Calculated properties

Ag2CdPbS2Se2 (Fmm2), +1.2% shear strain between [100] and [010] / r2SCAN meta-GGA / average distance from each atom to its closest neighbor: 2.563 angstrom / shortest bond length from Pb to its first coordination sphere: 2.572 angstrom / longest Pb bond length in the first coordination shell: 2.661 angstrom
Ir2 Ta1 V1 (I-4m2, tetragonal), on the lattice of TaCoIr2 / r2SCAN meta-GGA / average distance from each atom to its closest neighbor: 2.688 angstrom / average nearest-neighbor distance at the 12-coordinate V site: 2.704 angstrom
Cl6 Rb2 S1 (Fm-3m, cubic), on the lattice of Rb2SeCl6 / r2SCAN meta-GGA / average distance from each atom to its closest neighbor: 2.611 angstrom / average nearest-neighbor distance at the 6-coordinate S site: 2.338 angstrom
O4 Rb4 Ru1 (C2/m, monoclinic), +1.12% shear strain between [100] and [010] / HSE06 hybrid DFT / average distance from each atom to its closest neighbor: 2.289 angstrom / shortest bond length from Ru to its first coordination sphere: 1.880 angstrom / longest Ru bond length in the first coordination shell: 1.881 angstrom
Al3 As1 N2 (I-4m2, tetragonal), on the lattice of Ga3N2As / GGA-PBEsol / average distance from each atom to its closest neighbor: 2.059 angstrom / mean distance between the Al site and its first-shell neighbors: 1.994 angstrom
Bi1 In1 Se2 (R3m, rhombohedral), on the lattice of YInSe2 / HSE06 hybrid DFT / average distance from each atom to its closest neighbor: 2.950 angstrom / average nearest-neighbor distance at the 6-coordinate Bi site: 2.941 angstrom
Mg3 S4 Se2 Zn3 (P3m1, trigonal), on the lattice of Cd3Zn3S4Se2 / r2SCAN meta-GGA / average distance from each atom to its closest neighbor: 2.446 angstrom / average nearest-neighbor distance at the 4-coordinate Mg site: 2.499 angstrom
C1 Si3 (R3m, rhombohedral), at 10 GPa / r2SCAN meta-GGA / average distance from each atom to its closest neighbor: 1.978 angstrom / shortest bond length from Si to its first coordination sphere: 1.875 angstrom / longest Si bond length in the first coordination shell: 2.293 angstrom
c-BN, +0.75% shear strain between [110] and [001] / r2SCAN meta-GGA / average distance from each atom to its closest neighbor: 1.559 angstrom / shortest bond length from N to its first coordination sphere: 1.559 angstrom / longest N bond length in the first coordination shell: 1.570 angstrom
Cu2 O2 Sc1 Te2 Y1 (P4mm, tetragonal), on the lattice of YScCu2O2Se2 / r2SCAN meta-GGA / average distance from each atom to its closest neighbor: 2.337 angstrom / average nearest-neighbor distance at the 4-coordinate Te site: 2.555 angstrom
Y2BiSbSe6 (Pm), on the lattice of Y2BiSbS6 / r2SCAN meta-GGA / average distance from each atom to its closest neighbor: 2.725 angstrom / mean distance between the Se site and its first-shell neighbors: 2.828 angstrom
Ag1 Au1 In2 (P-3m1, trigonal), on the lattice of PdAuIn2 / r2SCAN meta-GGA / average distance from each atom to its closest neighbor: 2.766 angstrom / average nearest-neighbor distance at the 8-coordinate Ag site: 2.796 angstrom
As2 Sn2 Te5 (P-3m1, trigonal), +2% biaxial strain in the (0001) plane, other dimensions held / r2SCAN+rVV10 / average distance from each atom to its closest neighbor: 3.005 angstrom / shortest bond length from Te to its first coordination sphere: 2.874 angstrom / longest Te bond length in the first coordination shell: 3.159 angstrom
Ni2C (I4/mcm) / r2SCAN meta-GGA / average distance from each atom to its closest neighbor: 2.069 angstrom / unit cell dimension a: 4.700 angstrom / cell parameter along the c axis: 4.708 angstrom / average nearest-neighbor distance at the 4-coordinate Ni site: 2.069 angstrom
B2 NiAl (Pm-3m), +2.25% shear strain between [001] and [110] / r2SCAN meta-GGA / average distance from each atom to its closest neighbor: 2.453 angstrom / shortest bond length from Ni to its first coordination sphere: 2.453 angstrom / longest Ni bond length in the first coordination shell: 2.506 angstrom
Mg1 S2 Sr1 (P4/mmm, tetragonal), on the lattice of CaMgS2 / HSE06 hybrid DFT / average distance from each atom to its closest neighbor: 2.738 angstrom / average nearest-neighbor distance at the 6-coordinate Sr site: 2.739 angstrom
Cu1 S3 Sn1 (R-3, rhombohedral), -2.25% uniaxial strain along [0001], other dimensions held / r2SCAN+D3(BJ) / average distance from each atom to its closest neighbor: 2.254 angstrom / shortest bond length from Sn to its first coordination sphere: 2.553 angstrom / longest Sn bond length in the first coordination shell: 2.559 angstrom
Ca3 Ga1 O1 (Pm-3m, cubic), +1.6% biaxial strain in the (001) plane, other dimensions held / r2SCAN meta-GGA / average distance from each atom to its closest neighbor: 2.605 angstrom / shortest bond length from Ga to its first coordination sphere: 3.403 angstrom / longest Ga bond length in the first coordination shell: 3.430 angstrom
BaZnGe (P63/mmc), +2.4% biaxial strain in the (0001) plane, other dimensions held / r2SCAN meta-GGA / average distance from each atom to its closest neighbor: 2.937 angstrom / shortest bond length from Zn to its first coordination sphere: 2.615 angstrom / longest Zn bond length in the first coordination shell: 2.615 angstrom
Au2 Cs1 F3 (Immm, orthorhombic), on the lattice of CsAg2F3 / r2SCAN meta-GGA / average distance from each atom to its closest neighbor: 2.439 angstrom / average nearest-neighbor distance at the 5-coordinate Au site: 2.433 angstrom
Mo3 Nb4 Pt1 (Pmmm, orthorhombic), +4.5% biaxial strain in the (001) plane, other dimensions held / r2SCAN meta-GGA / average distance from each atom to its closest neighbor: 2.800 angstrom / shortest bond length from Pt to its first coordination sphere: 2.862 angstrom / longest Pt bond length in the first coordination shell: 3.407 angstrom
Ge1 Mo1 (Cmcm, orthorhombic), on the lattice of MoSi / r2SCAN meta-GGA / average distance from each atom to its closest neighbor: 2.425 angstrom / average nearest-neighbor distance at the 9-coordinate Ge site: 2.573 angstrom
Se1 Sn1 Te1 (P-3m1, trigonal), +3% biaxial strain in the (0001) plane, other dimensions held / rVV10 / average distance from each atom to its closest neighbor: 3.042 angstrom / shortest bond length from Se to its first coordination sphere: 2.981 angstrom / longest Se bond length in the first coordination shell: 3.371 angstrom
Mg1 Se2 Sn3 Te2 (R3m, rhombohedral), on the lattice of Pb3MgSe2Te2 / GGA-PBEsol / average distance from each atom to its closest neighbor: 2.981 angstrom / average nearest-neighbor distance at the 6-coordinate Sn site: 3.113 angstrom